DFT results

potassium tetrabromopalladate(II) (K2PdBr4) (P4/mmm, #123), +3% axial strain in the [001] direction
functional: WC
remark: doubtful
reciprocal of the direction-averaged inverse hole effective mass: 3.622 m0

mixed-valence perovskite AuCsCl3
functional: r²SCAN+D4
reciprocal of the direction-averaged inverse hole effective mass: 0.203 m0

T2-Al2MgC2, +2% [11-20] uniaxial strain, lateral dimensions fixed
functional: mBJ
remark: doubtful
reciprocal of the direction-averaged inverse hole effective mass: 0.668 m0

zinc-blende CdTe (F-43m), +2.4% biaxial strain in the (001) plane
functional: r²SCAN
reciprocal of the direction-averaged inverse hole effective mass: 0.199 m0
energy relative to the unstrained structure: 4.766 meV per atom
mean in-plane normal stress in the tension-positive convention: 0.903 GPa
expt.: unstrained CdTe (F-43m): hole mass 0.72 m_e

Zn2CdS3 (I-4m2, #119)
functional: GLLB-SC
reciprocal of the direction-averaged inverse hole effective mass: 0.411 m0

NaCl-type sodium iodide
functional: MS2
reciprocal of the direction-averaged inverse hole effective mass: 0.846 m0

antifluorite lithium selenide, under biaxial strain of +1% in the (001) plane
functional: LDA
reciprocal of the direction-averaged inverse hole effective mass: 0.545 m0
energy relative to the unstrained structure: 0.719 meV per atom
mean in-plane normal stress in the tension-positive convention: 0.802 GPa

cassiterite (tin dioxide), at 1.5 GPa
functional: LDA
reciprocal of the direction-averaged inverse hole effective mass: 1.367 m0

CsAu (Pm-3m), -1.2% biaxial strain in the (110) plane
functional: RPBE+D3
reciprocal of the direction-averaged inverse hole effective mass: 0.300 m0
energy relative to the unstrained structure: 0.628 meV per atom
mean in-plane normal stress in the tension-positive convention: -0.163 GPa

Ag2BaS2 (I4/mmm, #139)
functional: GGA-PBE
reciprocal of the direction-averaged inverse hole effective mass: 0.937 m0

InKSe2 (I4/mcm, #140)
functional: GGA-PBEsol
reciprocal of the direction-averaged inverse hole effective mass: 0.777 m0
G_VRH: 13.70 GPa
Young's modulus (Voigt–Reuss–Hill average): 34.35 GPa
elastic stiffness constant C11: 40.45 GPa
elastic stiffness constant C12: 12.00 GPa

3C-silicon carbide (F-43m, #216), +4.5% (110) biaxial strain, out-of-plane dimension fixed
functional: GFN1-xTB (tight binding)
reciprocal of the direction-averaged inverse hole effective mass: 0.750 m0
energy relative to the unstrained structure: 66.26 meV per atom
mean in-plane normal stress in the tension-positive convention: 19.02 GPa
expt.: unstrained SiC (3C, F-43m): hole mass 0.45 m_e